Formula & Space group & Method & Remark & Result \\
\hline
Ir$_3$RuCa$_2$Si$_4$ & P$\bar{4}$m2 & r2SCAN & - & bulk modulus K 160 GPa \\
C$_{11}$H$_{21}$N$_2$O$_5$P & P2$_1$ & r2SCAN+rVV10 & - & DOS effective mass m$_d$* of the conduction band 13 m₀; effective DOS N$_c$ (T = 300 K) 1.2e+21 per cm³; ΔE to next CB 0.00 eV; m$_h$* 23 m₀; valence band DOS mass 12 m₀; effective density of states at the valence band edge at 300 K 9.9e+20 per cm³ \\
ZnAuBa & P6$_3$/mmc & r2SCAN & - & worst-axis resistivity scaling figure of merit ρ$_0$ × λ 15.6 ×10⁻¹⁶ Ω m² \\
Al$_8$Cr$_4$Tm & I4/mmm & r2SCAN & - & plasma frequency 2.17 eV; Fermi velocity v$_F$ (rms) 3.21 ×10⁵ m/s; bulk resistivity × electron mean free path 35.6 ×10⁻¹⁶ Ω m²; lowest Drude plasma frequency 1.56 eV; largest principal plasma frequency 2.42 eV; ρλ product along the best axis 29.3 ×10⁻¹⁶ Ω m² \\
Y$_2$AsSe & P4/mmm & r2SCAN & - & imaginary part of the interband dielectric function at 0.5 eV 7.4; imaginary part of the interband dielectric function at 0.75 eV 4.3; imaginary part of the interband dielectric function at 1 eV 1.7; imaginary part of the interband dielectric function at 1.25 eV 0.88; imaginary part of the interband dielectric function at 1.5 eV 1.3; imaginary part of the interband dielectric function at 2 eV 2.4 \\
MnNb$_2$Ti & I4/mmm & r2SCAN & - & electric field gradient (EFG) V$_{zz}$ at titanium nuclei 0.60 ×10²¹ V/m²; (V$_{xx}$ − V$_{yy}$)/V$_{zz}$ at the Ti site 0.00; absolute value of the nuclear quadrupole coupling constant of titanium 3.60 MHz; highest zero-field quadrupole resonance frequency of the Ti nuclei 0.771 MHz; electric field gradient (EFG) V$_{zz}$ at manganese nuclei -0.78 ×10²¹ V/m²; (V$_{xx}$ − V$_{yy}$)/V$_{zz}$ at the Mn site 0.00 \\
GaAuO$_2$ & P6$_3$/mmc & r2SCAN & - & electron effective mass m* 0.41 m₀ \\
HfAg$_2$As$_2$O$_6$ & C2/m & r2SCAN & - & E_above_hull 84 meV/atom; atomisation energy per atom 4.85 eV atom⁻¹; volumetric mass density 5.72 g/cc; DFT+SOC formation energy -1.673 eV atom⁻¹ \\
Ta$_2$CSe$_2$ & P$\bar{3}$m1 & r2SCAN+rVV10 & - & average atomic basin volume of tantalum from Bader analysis 11.9 Å3; average atomic basin volume of carbon from Bader analysis 12.0 Å3; average atomic basin volume of selenium from Bader analysis 25.2 Å3 \\
Ni$_2$CuTe$_4$ & Fd$\bar{3}$m & r2SCAN & - & imaginary part of the interband dielectric function at 0.5 eV 105; imaginary part of the interband dielectric function at 0.75 eV 42; imaginary part of the interband dielectric function at 1 eV 24; imaginary part of the interband dielectric function at 1.25 eV 23; imaginary part of the interband dielectric function at 1.5 eV 21; imaginary part of the interband dielectric function at 2 eV 15 \\
ThAlI & P$\bar{3}$m1 & r2SCAN+rVV10 & - & Al–Al nearest-neighbor distance 2.48 Å; d$_{NN}$(Al–Th) 3.18 Å; d$_{NN}$(Th–I) 3.29 Å \\
In$_2$GeS$_4$ & Pnma & r2SCAN shifted to the HSE06 gap & - & n$_a$(589 nm) 3.15; refractive index n$_b$ at 589 nm 3.20; n$_c$(589 nm) 3.14 \\
SnAl$_2$FeO$_6$ & P1 & r2SCAN+U & - & formation enthalpy -2.51 eV atom⁻¹ \\
Ga2SiF6 & Fm-3m & HSE06 & - & calculated electronic band gap 5.46 eV \\
MnPd7Te2 & I4/mmm & r2SCAN & - & avg. Im ε$_{inter}$ for λ from 800 to 2500 nm 40 \\
SnCuKTe$_3$ & P2$_1$/m & r2SCAN+rVV10 & - & average atomic basin volume of potassium from Bader analysis 22.4 Å3; average atomic basin volume of copper from Bader analysis 15.1 Å3; average atomic basin volume of tin from Bader analysis 20.7 Å3; average atomic basin volume of tellurium from Bader analysis 42.7 Å3 \\
InI$_3$O$_9$ & P6$_3$ & r2SCAN shifted to the HSE06 gap & - & index of refraction at 589 nm for light polarized perpendicular to the c-axis 2.04; n$_c$(589 nm) 1.87 \\
ordered Rb$_{1.5}$Li$_{0.5}$PuS$_{3}$ & #12 & r2SCAN+rVV10 & - & E_above_hull 17 meV/atom; atomisation energy per atom 4.19 eV atom⁻¹; volumetric mass density 4.87 g/cc; DFT+SOC formation energy -1.707 eV atom⁻¹ \\
Ru$_2$CuO$_6$ & P321 & r2SCAN & - & μ$_{0M}$ 0.14 T; spin polarization of the density of states at the Fermi level -48 % \\
ScLi$_2$IO$_6$ & R3 & r2SCAN & - & DOS effective mass m$_d$* of the conduction band 2.4 m₀; effective DOS N$_c$ (T = 300 K) 9.4e+19 per cm³; ΔE to next CB 2.31 eV; m$_h$* 4.8 m₀; valence band DOS mass 15 m₀; effective density of states at the valence band edge at 300 K 1.4e+21 per cm³ \\
Sn$_3$AuAs & C2/m & r2SCAN+rVV10 & - & plasma frequency 3.97 eV; Fermi velocity v$_F$ (rms) 6.75 ×10⁵ m/s; bulk resistivity × electron mean free path 22.9 ×10⁻¹⁶ Ω m²; lowest Drude plasma frequency 2.69 eV; largest principal plasma frequency 4.77 eV; ρλ product along the best axis 17.7 ×10⁻¹⁶ Ω m² \\
NpEr$_2$Cs$_3$S$_6$ & C2/m & r2SCAN+rVV10 shifted to the HSE06 gap & 4f levels left out & calculated onset–gap separation (E$_{onset}$ − E$_{gap}$) 0.08 eV; absorption threshold for vertical transitions at α = 10 μm⁻¹ 3.99 eV; direct contribution to the absorption coefficient at 589 nm 3.9 per μm; η$_{max}$ of an ideal 0.5 μm thick solar cell (direct transitions only) 24.0 % \\
IrPtZn4Si2 & P-6m2 & r2SCAN & - & CIELAB lightness L* 72; color coordinate a* 0.00; CIELAB yellow-blue coordinate b* -1; C* value in CIELAB color space 1 \\
CuKCsAs & P2$_1$/m & r2SCAN+rVV10 & - & As 4s PDOS per atom integrated over occupied states 1.7; normalized first moment of the occupied As 4s projected density of states about the VBM -10.00 eV; As 4p PDOS per atom integrated over occupied states 4.6; normalized first moment of the occupied As 4p projected density of states about the VBM -1.75 eV \\
W$_3$UK$_2$O$_{12}$ & R$\bar{3}$m & r2SCAN+U & - & μ$_{0M}$ 0.080 T; spin polarization of the density of states at the Fermi level 100 % \\
PtNbZr$_2$ & Ama2 & r2SCAN & - & volume per atom 19.1 Å³/atom \\
PbTlCsF$_6$ & P312 & r2SCAN & - & formation enthalpy -2.40 eV atom⁻¹ \\
TmDyCs$_2$Se$_4$ & P2/m & r2SCAN+rVV10 & - & volume per atom 31.3 Å³/atom \\
InAg$_2$PdSr & Imm2 & r2SCAN & - & In 5p PDOS per atom integrated over occupied states 2.3; band center ε_5p − E$_F$ of occupied In states -2.69 eV \\
Zr$_6$O$_{11}$ & Pmm2 & r2SCAN & - & a-axis hole mass m$_h$,a 0.75 m₀; b-axis hole effective mass 2.6 m₀ \\
GdK$_3$Br$_3$Cl$_3$ & R3 & r2SCAN+rVV10 & - & bulk modulus K 16 GPa \\
MoN & Pnma & r2SCAN & metallic, and in good metals electrons carry most of the heat & Pugh ratio (K/G) 1.57; longitudinal sound velocity v$_L$ 8.44 km/s; speed of sound (transverse waves) 4.95 km/s; average speed of sound 5.49 km/s; Debye temp. 757 K; amorphous limit of the lattice thermal conductivity 2.2 W m⁻¹ K⁻¹ \\